Simulation summary

Within DFT-LDA, zinc-blende BN (-1.5% [111] uniaxial strain, lateral dimensions fixed) is found to have an energy relative to the unstrained cell of 4.767 meV/atom and a uniaxial stress, positive in tension of -16.36 GPa. wurtzite CdS in P63mc (+2% uniaxial strain along [0001], other dimensions held) was studied in DFT (PBEsol), where its energy relative to the unstrained cell equals 2.896 meV/atom and its uniaxial stress, positive in tension equals 1.869 GPa. Within DFT (PBEsol), β-cristobalite-type GeO2 in I-42d (+1% biaxial strain in the (001) plane) is found to have an energy relative to the unstrained cell of 0.167 meV/atom and a mean in-plane stress, positive in tension of 0.312 GPa. chalcopyrite CuInSe₂ in #122 (+2.4% (110) biaxial strain) was studied in DFT (PBEsol), where its energy relative to the unstrained cell equals 8.859 meV/atom and its mean in-plane stress, positive in tension equals 2.441 GPa. B₂NP in #122 (-3.6% biaxial strain parallel to (001), zero out-of-plane strain) was studied in SevenNet-l3i5 (machine-learned potential), where its energy relative to the unstrained cell equals 37.93 meV/atom and its mean in-plane stress, positive in tension equals -21.07 GPa. Within DFT (PBEsol), NaLuRuH6 in F-43m (+2.25% shear strain between [110] and [001]) is found to have an energy relative to the unstrained cell of 0.725 meV/atom and a shear stress of 1.163 GPa. Li₂H₄O₂BrI in #25 (-0.5% uniaxial deformation along [001]) was studied in SevenNet-0+D3(BJ) (machine-learned potential), where its energy relative to the unstrained cell equals 0.034 meV/atom and its uniaxial stress, positive in tension equals -0.158 GPa. Within N12, Zn4SSeTe2 in Cm (-3% uniaxial strain along [010]) is found to have an energy relative to the unstrained cell of 5.642 meV/atom and a uniaxial stress, positive in tension of -2.353 GPa. ZrGeO₄ in #65 (+0.8% (010) biaxial strain) was studied in DFT-LDA, where its energy relative to the unstrained cell equals 2.905 meV/atom and its mean in-plane stress, positive in tension equals 5.197 GPa. Within MACE-MPA-0 (machine-learned potential), K₂CaIBr₃ in #8 (+2% uniaxial deformation along [010]) is found to have an energy relative to the unstrained cell of 1.173 meV/atom and a uniaxial stress, positive in tension of 0.507 GPa. In₃AlAs₂Sb₂ in #35 (+0.5% uniaxial deformation along [010]) was studied in BEEF-vdW, where its energy relative to the unstrained cell equals 0.154 meV/atom and its uniaxial stress, positive in tension equals 0.310 GPa. Within r2SCAN+rVV10, L12 Pt3Ni in Pm-3m (+4.5% shear strain between [110] and [001]) (remark: doubtful: the cells may be in different spin or electronic states, so their differences needn't come from the stated change) is found to have an energy relative to the unstrained cell of 2.004 meV/atom. Within MACE-MPA-0 (machine-learned potential), NaLi₂AgI₄ in #121 (-4.5% [110] uniaxial strain, lateral dimensions fixed) is found to have an energy relative to the unstrained cell of 4.608 meV/atom and a uniaxial stress, positive in tension of -0.902 GPa. β-GaS in #194 (-2.25% uniaxial deformation along [0001]) was studied in r2SCAN+D3(BJ), where its energy relative to the unstrained cell equals 1.318 meV/atom and its uniaxial stress, positive in tension equals -0.761 GPa. Sr₂Ru₄Ge₂AsP in #38 (+2% (100) biaxial strain) was studied in AM05, where its energy relative to the unstrained cell equals 8.586 meV/atom and its mean in-plane stress, positive in tension equals 3.662 GPa. Within DFT-LDA, YHBrI in #186 (+2% uniaxial deformation along [0001]) is found to have an energy relative to the unstrained cell of 0.645 meV/atom and a uniaxial stress, positive in tension of 0.515 GPa. Within rSCAN, RbKPdBr₄ in #47 (+1.12% shear, axes [001] and [100]) is found to have an energy relative to the unstrained cell of 0.094 meV/atom and a shear stress of 0.075 GPa. Within PET-OMAD-S (machine-learned potential), RhAsSe in P213 (+0.75% biaxial strain in the (111) plane) is found to have an energy relative to the unstrained cell of 1.458 meV/atom and a mean in-plane stress, positive in tension of 1.742 GPa. ScInN2 in P4/nmm (+1.5% biaxial strain in the (001) plane) was studied in r2SCAN meta-GGA, where its energy relative to the unstrained cell equals 5.193 meV/atom and its mean in-plane stress, positive in tension equals 4.683 GPa. Within r2SCAN+rVV10, antiperovskite Sr₃PbO (-1% (110) biaxial strain) is found to have an energy relative to the unstrained cell of 1.887 meV/atom and a mean in-plane stress, positive in tension of -1.151 GPa. Within PET-MAD-S 1.6 (machine-learned potential), Ba2Cu3S5 in Cmmm (+1% biaxial strain in the (001) plane) is found to have an energy relative to the unstrained cell of 2.476 meV/atom and a mean in-plane stress, positive in tension of 1.592 GPa. Within DFT (PBEsol), delafossite CuGaO₂ in #166 (+1% (101̄0) biaxial strain) is found to have an energy relative to the unstrained cell of 2.658 meV/atom and a mean in-plane stress, positive in tension of 3.848 GPa. InGaAl4P2As4 in Cm (+1% biaxial strain in the (100) plane) was studied in GFN1-xTB (tight binding), where its energy relative to the unstrained cell equals 1.573 meV/atom and its mean in-plane stress, positive in tension equals 1.050 GPa. AcAgOSe in P4/nmm (+1.5% biaxial strain in the (110) plane) was studied in r2SCAN meta-GGA, where its energy relative to the unstrained cell equals 3.398 meV/atom and its mean in-plane stress, positive in tension equals 1.664 GPa. LaAuSn in #186 (+2% biaxial strain parallel to (0001), zero out-of-plane strain) was studied in r2SCAN+D3(BJ), where its energy relative to the unstrained cell equals 13.35 meV/atom and its mean in-plane stress, positive in tension equals 3.885 GPa. Within DFT (PBEsol), AgAlSe2 in P-4m2 (-0.75% biaxial strain in the (001) plane) is found to have an energy relative to the unstrained cell of 0.529 meV/atom and a mean in-plane stress, positive in tension of -0.455 GPa. Within r2SCAN meta-GGA, A15 Nb3Ge in Pm-3n (+3% uniaxial strain along [001]) (remark: doubtful) is found to have an energy relative to the unstrained cell of 2.948 meV/atom. Within DFT-LDA, ordered Sn₀.₀₆₂₅Ge₀.₇₅Si₀.₁₈₇₅ in #156 (+3% (0001) biaxial strain) is found to have an energy relative to the unstrained cell of 20.57 meV/atom and a mean in-plane stress, positive in tension of 4.664 GPa. Within DFT (PBEsol), Ga₇N₂P₂As₃ in #160 (+1.5% biaxial strain parallel to (0001), zero out-of-plane strain) is found to have an energy relative to the unstrained cell of 5.057 meV/atom and a mean in-plane stress, positive in tension of 2.802 GPa. Within DFT (PBEsol), Ag₂CdSiSSe₃ in #8 (+2% biaxial strain parallel to (001), zero out-of-plane strain) is found to have an energy relative to the unstrained cell of 7.194 meV/atom and a mean in-plane stress, positive in tension of 2.298 GPa. Mg₂Pb₂SnS₅ in #160 (+1.2% uniaxial deformation along [0001]) was studied in r2SCAN meta-GGA, where its energy relative to the unstrained cell equals 0.845 meV/atom and its uniaxial stress, positive in tension equals 1.001 GPa. PtSBr₂ in #11 (+1% (100) biaxial strain) was studied in r2SCAN+rVV10, where its energy relative to the unstrained cell equals 0.978 meV/atom and its mean in-plane stress, positive in tension equals 0.630 GPa.